Simulation summary

At the revPBE0+SOC level, neutral Oᵢ in ordered InP₀.₆₂₅Sb₀.₃₇₅ (space group Pm) (32 atoms per supercell) shows a calculated widest gap near the Fermi level of 0.797 eV and a calculated gap between filled and empty levels of 0.797 eV.
According to r2SCAN, AsO₃Sc (space group R3m) has a calculated widest gap near the Fermi level of 4.582 eV and a calculated gap between filled and empty levels of 4.582 eV.